Sr3VN3 (space group Cmcm), neutral V vacancy, 28-atom cell, from the pure elements | MACE-MPA-0 (machine-learned potential) | formation energy: 5.03 eV
Al₇Ag₅Y (space group C2), neutral Al_Ag center (next to 4 Ag and 6 Al), 26-atom simulation cell, with respect to the elemental phases | OFR2 (remark: doubtful: it includes the strain energy of another functional's geometry) | formation energy: 0.35 eV
GaPd₂LaMg (space group I4̄m2), neutral Va_Ga center, 25-atom simulation cell, with respect to the elemental phases | SCAN+rVV10 (remark: doubtful: it includes the strain energy of another functional's geometry) | formation energy: 1.83 eV
Sn₂LaBa₃O₉ (space group P3̄m1), neutral Va_O center (6-fold site), 30-atom simulation cell, with respect to the elemental phases | SevenNet-0 (machine-learned potential) | formation energy: 0.31 eV
Mg₅Sr₂Si₃ (space group P4mm), neutral Si_Mg center (8-fold site), 30-atom simulation cell, with respect to the elemental phases | r²SCAN | formation energy: 0.56 eV
In₄Y₃Sr (space group P4/mmm), neutral Y_Sr center, 32-atom simulation cell, with respect to the elemental phases | HSE06 (remark: doubtful: it includes the strain energy of another functional's geometry) | formation energy: -0.47 eV
Ca₂BaBr₆ (space group P3̄1m), neutral Ba_Ca center, 27-atom simulation cell, with respect to the elemental phases | r2SCAN+D3(BJ)-ATM | formation energy: -0.12 eV
Ge₂Si₅ (space group Cm), neutral Va_Ge center (site 2 of 4), 42-atom supercell, Si-rich conditions | vdW-DF-cx (remark: doubtful: it includes the strain energy of another functional's geometry) | formation energy: 2.56 eV
Pt₄VSSe₉ (space group P3m1), neutral Pt_Se center (site 9 of 9), 45-atom simulation cell, with respect to the elemental phases | r2SCAN+D3(BJ) | formation energy: 0.99 eV
ordered InP₀.₃₇₅As₀.₆₂₅ (space group P3m1), neutral Va_As center (site 4 of 5), 48-atom simulation cell, with respect to the elemental phases | GGA-PBEsol (remark: doubtful) | formation energy: 2.21 eV
Ga₄In₂PAs₅ (space group P3m1), neutral As_Ga center (site 3 of 4), 36-atom simulation cell, with respect to the elemental phases | SevenNet-0 (machine-learned potential) | formation energy: 1.23 eV
GeSi₄C₄Sn (space group Cm), neutral Va_C center (4-fold site), 30-atom simulation cell, with respect to the elemental phases | PET-MAD-S 1.6 (machine-learned potential) | formation energy: 3.70 eV
Co4AgSe8 (space group I-4m2), neutral Se vacancy (3-fold site), 26-atom cell, from the pure elements | r²SCAN | formation energy: 1.76 eV
TlRbClBr (space group P4/mmm), neutral Va_Rb center, 32-atom simulation cell, with respect to the elemental phases | r²SCAN | formation energy: 4.62 eV
Ti7CuAl6 (space group P2/m), neutral Ti vacancy (site 2 of 4), 28-atom cell, from the pure elements | SevenNet-l3i5 (machine-learned potential) | formation energy: 1.75 eV
Ga₃LaMg₄ (space group P4/mmm), neutral Ga_Mg center, 32-atom simulation cell, with respect to the elemental phases | PET-OMAD-S (machine-learned potential) | formation energy: -0.13 eV
La6CO5 (space group C2/m), neutral O vacancy (site 3 of 3), 36-atom cell, from the pure elements | r²SCAN | formation energy: 6.84 eV
AuSrF₄ (space group I4/mcm), neutral Au_Sr center, 24-atom simulation cell, with respect to the elemental phases | optB88-vdW (remark: doubtful: it includes the strain energy of another functional's geometry) | formation energy: 10.27 eV
PdZr₃Hf₃Sb₂ (space group P31m), neutral Va_Hf center, 27-atom simulation cell, with respect to the elemental phases | HSE06 (remark: doubtful: it includes the strain energy of another functional's geometry) | formation energy: 2.65 eV
SnGe₇Se₇Te (space group Pmm2), neutral Seᵢ center, 32-atom simulation cell, with respect to the elemental phases | GGA-PBEsol | formation energy: 2.14 eV
In₃PtTi₁₂ (space group P4/mmm), neutral Va_Ti center (site 2 of 5), 32-atom simulation cell, with respect to the elemental phases | HSE06 (remark: doubtful: it includes the strain energy of another functional's geometry) | formation energy: 1.59 eV
GaIn₃La₃ (space group P1̄), neutral Va_La center (8-fold site), 28-atom simulation cell, with respect to the elemental phases | GGA-PBEsol | formation energy: 2.84 eV
Pt₉Fe₂V (space group P4/mmm), neutral vanadium antisite on the iron site, 48-atom simulation cell, with respect to the elemental phases | GGA-PBEsol | formation energy: -1.22 eV
CsPd2F5 (space group C2/m), neutral F interstitial, 32-atom cell, from the pure elements | r2SCAN+SOC (remark: doubtful: it includes the strain energy of another functional's geometry) | formation energy: -1.44 eV